DFT results

Compound & Symmetry & System & Theory & Remark & ΔE relative to the R3m ordered structure (15% unlike pairs) [meV/atom] \\
\hline
TaSeS & R3m & R3m order with 25% unlike pairs & MACE-MPA-0 (machine-learned potential) & doubtful: it includes the strain energy of another functional's geometry & -13.17 \\